Calculated properties

Calculations on gaseous Ir(Me-amd)2 (name: bis(N,N'-dimethylacetamidinato)iridium) with binary-encounter-Bethe (BEB) theory on Hartree-Fock orbitals with an ωB97M-V threshold (remark: not checked against measurements) yield an electron-impact total ionization cross section (TICS) at 8 eV of 0.341 Å², an electron-impact total ionization cross section (TICS) at 10 eV of 1.62 Å² and an electron-impact total ionization cross section (TICS) at 12 eV of 3.28 Å².
Calculations on Lu_Hf–F_O in monoclinic hafnium(IV) oxide (space group P2₁/c) (charge +1, spin 1/2, on the O site with 3 Hf at a mean 2.08 Å, about C1 symmetry, nucleus: O with 3 Hf at 2.04 to 2.16 Å, 2.83 Å from the atom with the most spin) with HSE06 yield a smallest-magnitude principal value of the ¹⁷O hyperfine tensor of 0.48 MHz, an intermediate-magnitude principal value of the ¹⁷O hyperfine tensor of 0.79 MHz, a largest-magnitude principal value of the ¹⁷O hyperfine tensor of -18.8 MHz and a core-polarization contribution to the ¹⁷O isotropic hyperfine coupling constant of 5.38 MHz.
With r2SCAN+rVV10, we obtain for the etch step *PdCl + *Cl → PdCl2(g) (the Pd is an adatom, and takes Cl from the terrace) on Pd(111) with a terrace Cl coverage of 3.8 nm⁻² (in-plane supercell area: 1.05 nm2) (remark: not checked against measurements; r2SCAN+rVV10's magnetism here may be an artefact; the open-shell product is less sure) an energy of reaction with the products at infinite separation of 3.52 eV, a reaction energy of the product desorption step of 3.98 eV and a desorption energy of the gaseous product from its lowest adsorbed form found of 4.21 eV.
With r2SCAN with a full core hole, we obtain for an O atom (neighbours Ga at 1.84 Å (which has 4 O), Ga at 1.87 Å (4 O), Ga at 2.13 Å (6 O)) in a-In–Ga–Zn–O with cation ratio In:Ga:Zn = 1:4:1 (pristine, quenched model 8, 1 eV broadening, energies calibrated against the measured ZnO peak) (remark: such values missed their lab check; a learned potential made the glass) an O K-edge absorption onset at a cross section of 0.25 Mb of 532.32 eV, a spectral centroid Ec of the oxygen K-edge absorption in the range 528 to 548 eV of 538.70 eV, an O K-edge XAS peak position (1st of 4 peaks) of 534.2 eV, an O K-edge absorption peak energy (2nd of 4 peaks) of 536.9 eV, an O K-edge XAS peak energy E_peak (3rd of 4) of 541.2 eV and a X-ray absorption peak energy Ep (O K edge, 4th of 4 peaks) of 544.9 eV.
Calculations on B on O's site in rhombohedral LaAlO3 (space group R-3c) with G0W0 from r2SCAN + r2SCAN relaxation energies (remark: r2SCAN misplaces the host's 4f levels; an unsure finite-size correction; the host's gap may be too narrow; not converged with the cell's size; not checked against measurements) yield an ε(5+/3+) − Ev of 3.14 eV.
Calculations on a (0001)-cut slab of B4 (wurtzite, P63mc) GaN with 6 cationic layers and vacuum on both sides (adsorption of NH₂⁻ at the positive polar face and H⁺ at the opposite face, each at an areal density of 4 per 35 Å², 2×2 cell) with r2SCAN+rVV10 (remark: not checked against measurements) yield an average cation–NH bond length for 3-fold coordinated NH on the negative polar surface of 1.95 Å and an average Bader charge of NH coordinated to 3 cations on the negatively polarized surface of -1.16 e.
With HSE06 on r2SCAN+rVV10 geometries, we obtain for wurtzite AlN alloyed with Zn and Hf at 8.33% and 8.33% of the cation sites, respectively ((0001) film, in-plane biaxial strain +1%, a single quasi-random Al₄₀Zn₄Hf₄N₄₈ configuration, best (lowest) unconstrained path found for reversing P in 48 f.u.) (remark: not checked against measurements) a polarization switching barrier of 75.3 meV per formula unit.
Calculations on a free-standing Hf₀.₅Zr₀.₅O₂ slab (parent phase: monoclinic P21/c, orientation: (1̄11), cation layers: 6) (Hf and Zr in alternate planes, with 2 H2O taken up on each face, doped with 2 La for Hf and 1 O vacancy per 44 Å² cell, dopants in the middle layers) with PBEsol on r2SCAN+rVV10 geometries (remark: not checked against measurements) yield an E_sol (from h-La₂O₃, releasing m-HfO₂) of 0.859 eV per La.
Calculations on the gas-phase reaction between Si(CH₃)₄ and atomic H yielding Si(CH₂)(CH₃)₃ and H₂ by abstraction with r2SCAN-D4//ωB97X-D3(BJ) yield a ΔH of reaction at 298 K of -23.0 kJ/mol.
Calculations on platinum dialuminide (space group Fm3̄m) (fluorite type, confining pressure 8 GPa, shear on (001) toward [110], other stresses free to relax, stress and strain taken from the pressurized cell) with r2SCAN (remark: past the first instability in r2SCAN) yield a true shear stress at a shear strain of 30.5% of 8.86 GPa, a true shear stress at a shear strain of 31.5% of 9.13 GPa and a true shear stress at a shear strain of 32.4% of 8.88 GPa.
With PBEsol on HSE06 geometries, we obtain for Os_Ga in indium gallium zinc oxide (space group P2/m) (Ga and Zn ordered in rows, charge 0, spin 3/2, about Cs symmetry, nucleus: O with 1 Ga at 1.84 Å, 1 Os at 1.96 Å and 1 Zn at 2.03 Å, 1.96 Å from the atom with the most spin, mean of 2 alike) an isotropic hyperfine interaction with the oxygen-17 nucleus of -12.2 MHz, a ¹⁷O dipolar hyperfine coupling T (A∥ = a_iso + 2T) of 3.70 MHz, a ¹⁷O CQ of 4.31 MHz and a net unpaired spin inside the atomic Voronoi polyhedron of 0.200 electrons.
With RPBE//rev-vdW-DF2, we obtain for SiHCl₃* → SiCl₃* + H* on the Si-terminated NiSi₂(111) surface with 5.2 CH₂CHCH₂/nm² preadsorbed (periodic surface cell of 1.15 square nanometres) (remark: the layer has a lower arrangement that the search missed; the surface itself rearranges; the search may have missed a lower arrangement of the layer; no saddle was found on the path; it binds differently on the clean surface) a highest energy along the proposed pathway minus the clean-surface value, both relative to the gas phase of 0.75 eV.
Calculations on the reaction Cd* + 2 F* + Si(CH3)3(OCH3)(g) → Cd vacancy + CdF(OCH3)(g) + SiF(CH3)3(g) at a top Cd atom (originally bonded to 7 F) on (111)-oriented CdF₂ surface (in-plane supercell area: 1.50 nm2) with ωB97M-V//r2SCAN+rVV10 (remark: r2SCAN+rVV10 missed its lab check on which materials etch) yield an overall reaction energy per atom removed of 4.64 eV.
With r2SCAN+rVV10, we obtain for polar orthorhombic (Pca21) ZrO2 with Al on 3.12% of the cation sites and H on 1.56% of the anion sites (stress-free, one quasi-random Zr31AlO63H cell, single domain, axis 1 the long one and 3 along the polarization as counted from fluorite) (remark: not checked against measurements) a stiffness matrix element C44 of 87 GPa, a stiffness matrix element C55 of 84 GPa and a stiffness matrix element C66 of 121 GPa.
Calculations on the gas-phase dissociation Rh(CO)(NH3)⁻ → Rh(NH3)⁻ (as loosely held pieces) + CO with ωB97M-V//ωB97X-D3(BJ) (remark: not checked against measurements; unsure, as CCSD(T) disagrees) yield a ΔE of dissociation at 0 K of 2.68 eV.
Calculations on the first transition state in the aqueous oxidation of the Si-Si bond of Si(OH)-Si at a corner of a ten-atom cage cut from silicon and capped with H, as on a (111) face (a cluster model of silicon) by H2O2 with HF (3 further explicit waters, etchant at 1 mol/L, its parts already together, multistep oxidation; at this point: Si-O forms and 3 H transfers) with B3LYP-D4/C-PCM yield a Si–Si_LG distance (LG: leaving group) of 2.346 Å, an unsigned wavenumber of the imaginary mode of 296 cm^-1, a bond-forming Si–O distance of 2.032 Å and a ∠(incoming group···central atom–leaving group) of 89 °.
With PBEsol at r2SCAN's lattice, we obtain for Ge_Al–C_O in sapphire (aluminum(III) oxide) (charge +1, C1 symmetry, local vibrational mode: the only one) (remark: its lab check passed, but had no case like this; may lie within the host's longitudinal optical band) a harmonic vibrational frequency of 906 cm^-1.
Calculations on GaSb (F-43m) with Ge on 1.56% of the Sb sites (2.7×10²⁰ cm⁻³) (periodic array of neutral dopants, at the undoped r2SCAN+rVV10 lattice, no spin-orbit coupling) with LAK on r2SCAN geometries (remark: the same calculation in HSE06 missed its lab check) yield a ΔEBM (pristine host, rigid-band model, equal hole density) of 0.319 eV, an optical effective mass of the undoped host at the same hole concentration in the rigid-band approximation of 0.310 mₑ and an unscreened ħω_p (undoped host, rigid bands, same hole concentration) of 1.10 eV.
With r2SCAN+rVV10 on rev-vdW-DF2 geometries, we obtain for an ordered monolayer of the sulfonic acid C12H26O3S (R-SO3H → RSO3* + ½ H2, R = dodecyl) on bare Au(111) surface (remark: this kind of calculation missed its lab check; without the herringbone reconstruction) a most stable coverage by energy per molecule (among 3.43, 3.92 and 4.58) of 4.58 molecules/nm².
Calculations on a metal with a share of the trapped electrons at an O vacancy holding one H (charge -1; with two electrons trapped on metals) in a-In–Ga–Zn–O with cation ratio In:Ga:Zn = 2:1:3 with HSE06 on r2SCAN geometries (remark: such values missed their lab check, which had only other elements; a learned potential made the glass; most sites may ionize in a larger cell; some sites aren't minima in HSE06; some sites include a lasting rearrangement of the glass; most sites are probably less stable than at charge +1) yield a ¹¹⁵In C_Q magnitude (mean of 27 In sites) of 334 MHz, a smallest ¹¹⁵In NMR quadrupolar coupling magnitude C_Q among 27 sites where the atom in question is indium of 176 MHz, an unsigned quadrupolar coupling C_Q of the ¹¹⁵In nucleus, greatest value among 27 sites where the species is In of 595 MHz, a site-to-site variation in the absolute ¹¹⁵In quadrupole coupling constant C_Q (1σ, 27 indium sites) of 109 MHz, a mean absolute ¹¹⁵In NQCC (C_Q) for the 4 sites with 3 O in the first coordination shell of 343 MHz and a mean absolute ¹¹⁵In NQCC (C_Q) for the 16 sites with 4 O in the first coordination shell of 330 MHz.
Calculations on an O atom (bonded to 3 Ga at 1.83 to 1.86 Å) in non-crystalline In-Ga oxide of metal composition In:Ga = 1:5 (pristine structure from quench run 8) with r2SCAN with semicore states (remark: such values missed their lab check; a learned potential made the glass) yield an oxygen-17 quadrupolar coupling C_Q of 5.06 MHz.
With HSE06, we obtain for V_O + H near the interface of o-Hf₀.₅Zr₀.₅O₂(100) on amorphous SiO₂ (1.9 Å into the a-SiO₂ from interface 1) (remark: one site in one model) a total spin magnetic moment (q = 0) of 1 μB, a length of the shortest bond formed by the H atom, with Si, charge state 0 of 1.478 Å, an intrinsic atomic orbital (IAO) partial charge of H in charge state 0 of -0.09 e and a maximum Hirshfeld spin moment on a single atom (Si), charge state 0 of 0.45 μB.
With optB86b-vdW on r2SCAN geometries, we obtain for Ag diffusion via vacancies in intermetallic ScAl (space group Pm3̄m) (substituting for Sc, as a complex with a vacant Sc site) (remark: not checked against measurements) a binding energy of the solute–vacancy pair (positive values mean binding) of 0.08 eV.
Calculations on a Ga atom (bonded to 4 O at 1.80 to 1.89 Å) (the higher in coupling of 2 such) in amorphous-phase Ga₂O₃ (pristine structure from quench run 7) with r2SCAN with semicore states (remark: such values missed their lab check; a learned potential made the glass; the sign means little, as η is near 1) yield a gallium-71 quadrupolar coupling C_Q of 20.8 MHz.
With r2SCAN on HSE06 geometries, we obtain for Mg on Hf's site next to a vacancy of O in HfZrO4 (space group Pc) (polar orthorhombic phase, Hf and Zr in alternate (001) planes, charge -1, spin 1/2, on the O site with 2 Hf and 1 Zr at a mean 2.11 Å, about C1 symmetry, nucleus: O with 2 Hf at 2.12 to 2.24 Å and 2 Zr at 2.15 to 2.23 Å, 2.23 Å from the atom with the most spin) (remark: in a test radical the isotropic part was over 25% off the all-electron value) an isotropic hyperfine interaction with the oxygen-17 nucleus of -11.8 MHz and a ¹⁷O dipolar hyperfine coupling T (A∥ = a_iso + 2T) of -1.34 MHz.
With r2SCAN, we obtain for an In atom (bonded to 6 O; 1.88 Å from the defect) at an O vacancy (charge +2; the missing O was bonded to 1 In and 2 Ga; nearest metals In at 1.9 Å, Ga at 2.2 Å, Ga at 2.7 Å, Ga at 3.4 Å and Ga at 3.5 Å) in a-In–Ga–Zn–O with cation ratio In:Ga:Zn = 3:2:1 (remark: not checked against measurements; a learned potential made the glass; includes a lasting rearrangement of the glass; without the cell's charged background, about 0.2 eV higher per unit of positive charge; with the core hole its sign may differ) an In 1s XPS binding energy shift (initial-state approximation) referenced to the mean of all In sites in the defect-free film of -0.16 eV and a ΔEB(In 1s, initial state) with respect to the same site in the defect-free cell of 0.17 eV.
Calculations on the product complex of the gas-phase ligand exchange MoOCl4 + Al(N(CH3)2)3 → MoO(N(CH3)2)Cl3 + Al(N(CH3)2)2Cl (spin multiplicity 1) with ωB97M-V//ωB97X-D3(BJ) (remark: not checked against measurements) yield a relative enthalpy ΔH at 298 K (isolated reactants taken as zero) of -100.5 kJ/mol.
With HSE06, we obtain for a Ga vacancy near the interface of pseudomorphic Al0.25Ga0.75N on GaN(0001) (6.2 Å into the GaN from interface 1, the Ga face, (0001), of GaN against Al0.25Ga0.75N, at a site bonded to 4 N) (remark: one site in one model; the defect moves or rebonds away from this site; this method missed its lab check) a U_eff (q = +3) of 0.80 eV.
With HSE06 on r2SCAN+rVV10 geometries, we obtain for wurtzite AlN alloyed with Sr and Si at 8.33% and 8.33% of the cation sites, respectively (0 GPa, one Al₄₀Sr₄Si₄N₄₈ quasirandom supercell, spatially uniform +P to −P switching through P6_3/mmc) a calculated energy gap (at the transition state) of 3.84 eV.
With TASK on r2SCAN+rVV10 geometries, we obtain for a shorted capacitor of polar (Pca21) Hf0.5Zr0.5O2 (001) between W(110) electrodes (8 cation planes thick, ordered alloy, bcc W strained to fit the film, abrupt single-domain model, polarization counted from cubic fluorite, with Ti in place of the metal of the electrode's first plane at its top interface, at the bottom electrode) (remark: the same calculation in r2SCAN+rVV10 missed its lab check; a band edge is near the Fermi level in r2SCAN+rVV10, so carriers may spill into the film; electrons in the film probably pin an interface's barrier; includes any change in the interface's bonding) a ferroelectric modulation of the electron barrier height (polarisation away from minus towards the electrode) of -0.76 eV.
With RPBE on rescaled r2SCAN geometries, we obtain for Iᵢ in nickel monoaluminide (space group Pm3̄m) (kick-out configuration with I on the Al site, in equilibrium with 1 bar HI and 1 bar H₂, provided no compound precipitates) (remark: not checked against measurements; the lowest interstitial has a host atom off its site, which may take a high barrier to reach; the small cell strains the interstitial, raising its energy) a common logarithm of the equilibrium I-to-host atom ratio in solid solution at 100 °C of -128.0, a common logarithm of the equilibrium I-to-host atom ratio in solid solution at 400 °C of -72.6 and a common logarithm of the equilibrium I-to-host atom ratio in solid solution at 800 °C of -46.8.
With r2SCAN+rVV10, we obtain for Pd_5 cluster on the clean TiC(100) surface (lowest-energy structure found, unreacted with the surface) (remark: this method missed its lab check) an energy gain per atom on clustering of isolated adatoms (positive if clustering is favorable) of 0.42 eV, an adatom detachment energy (one atom, final state an isolated adatom) of 0.50 eV, an average binding energy per atom of the supported cluster, free-atom reference (positive = bound) of 3.94 eV and an energy required to break up into separate 3- and 2-atom clusters on the surface of 0.74 eV.